Computed values

formula & symmetry & case & functional & remark & result \\
\hline
NiAl & Pm-3m & Os on Al's site, rich limits set by the pure elements or spontaneous vacancies, ignoring other compounds & PBEsol on r2SCAN geometries & not checked against measurements & solution energy of Os under Ni-rich conditions, relative to bulk Os 1.25 eV; solution energy of Os under Al-rich conditions, relative to bulk Os 2.37 eV \\
hexagonal tungsten carbide (WC) & P-6m2, no. 187 & vanadium interstitial defect & optB86b-vdW on r2SCAN geometries & not checked against measurements & E_sol(V) vs. bulk V 8.21 eV \\
hexagonal palladium silicide (Pd2Si) & P-62m, no. 189 & substitutional gold on the silicon site, most favorable crystallographically distinct site & optB86b-vdW on r2SCAN geometries & not checked against measurements & heat of solution of gold (references: bulk Au and bulk Si) 1.91 eV \\
hexagonal titanium boride (TiB2) & P6/mmm, no. 191 & substitutional cadmium on the boron site, chemical potentials bounded by the elemental phases or spontaneous vacancy formation, competing compounds not considered & optB86b-vdW on r2SCAN geometries & not checked against measurements; may not be converged with the cell's size & solution energy of Cd under Ti-rich conditions, relative to bulk Cd 6.51 eV; solution energy of Cd under B-rich conditions, relative to bulk Cd 8.15 eV \\
hexagonal tantalum nitride (TaN) & P-6m2, no. 187 & substitutional platinum on the nitrogen site & optB86b-vdW on r2SCAN geometries & not checked against measurements & E_sol(Pt) vs. bulk Pt and N2 10.02 eV \\
an extra Rh atom in amorphous AlN & - & charge +1, Fermi level at mid-gap, mean over cells' lowest sites & HSE06 on r2SCAN geometries & not checked against measurements; a learned potential made the glass; the glass settled further in some cells & incorporation energy relative to an isolated Rh atom -2.96 eV \\
tetragonal tantalum nitride (Ta4N3) & I4/mmm, no. 139 & carbon interstitial defect, most favorable C site, 6-fold coordinated by Ta, μ_C = μ(diamond) & r2SCAN meta-GGA & not checked against measurements & heat of solution without zero-point correction -0.40 eV \\
non-crystalline MgAl2O4 & - & one Ne atom, at the minimum-energy site of one simulation cell, centre 2.49 Å from the closest atom of the guest-free glass, closest contact Ne···Mg = 2.50 Å & PBE0-D3(BJ) on r2SCAN+rVV10 geometries & not checked against measurements; a learned potential made the glass & solution energy E_sol (gas-phase reference, negative = bound) 0.17 eV \\
tetragonal titanium aluminum nitride (TiAlN2) & I4_1/amd, no. 141 & substitutional palladium on the aluminum site, ordered alloy & r2SCAN meta-GGA & not checked against measurements & heat of solution of palladium (references: bulk Pd and bulk Al) 4.72 eV \\
cubic niobium carbide (NbC) & Fm-3m, no. 225 & substitutional nickel on the carbon site, chemical potentials bounded by the elemental phases or spontaneous vacancy formation, competing compounds not considered & r2SCAN meta-GGA & not checked against measurements & solution energy of Ni under Nb-rich conditions, relative to bulk Ni 1.91 eV; solution energy of Ni under C-rich conditions, relative to bulk Ni 1.97 eV \\
cubic hafnium carbide (HfC) & Fm-3m, no. 225 & substitutional magnesium on the hafnium site, chemical potentials bounded by the elemental phases or spontaneous vacancy formation, competing compounds not considered & PBEsol on r2SCAN geometries & not checked against measurements & solution energy of Mg under Hf-rich conditions, relative to bulk Mg 3.95 eV; solution energy of Mg under C-rich conditions, relative to bulk Mg 2.74 eV \\
orthorhombic molybdenum nitride (MoN) & Pnma, no. 62 & substitutional zinc on the nitrogen site, chemical potentials bounded by the elemental phases or spontaneous vacancy formation, competing compounds not considered & PBEsol on r2SCAN geometries & not checked against measurements; the perfect host can distort, which makes this less sure & solution energy of Zn under Mo-rich conditions, relative to bulk Zn 4.01 eV; solution energy of Zn under N-rich conditions, relative to bulk Zn 5.08 eV \\
cubic nickel silicide (Ni3Si) & Pm-3m, no. 221 & substitutional zirconium on the silicon site & RPBE on r2SCAN geometries & not checked against measurements & heat of solution of zirconium (references: bulk Zr and bulk Si) 0.65 eV \\
orthorhombic titanium silicide (TiSi) & Pnma, no. 62 & substitutional nickel on the silicon site & RPBE on r2SCAN geometries & not checked against measurements & heat of solution of nickel (references: bulk Ni and bulk Si) 0.72 eV \\
NiSi & Pnma & Be on Ni's site & optB86b-vdW on r2SCAN geometries & not checked against measurements & heat of solution of beryllium (references: bulk Be and bulk Ni) 1.90 eV \\
hexagonal zirconium boride (ZrB2) & P6/mmm, no. 191 & substitutional calcium on the zirconium site, chemical potentials bounded by the elemental phases or spontaneous vacancy formation, competing compounds not considered & r2SCAN meta-GGA & not checked against measurements; may not be converged with the cell's size & solution energy of Ca under Zr-rich conditions, relative to bulk Ca 2.56 eV; solution energy of Ca under B-rich conditions, relative to bulk Ca -0.64 eV \\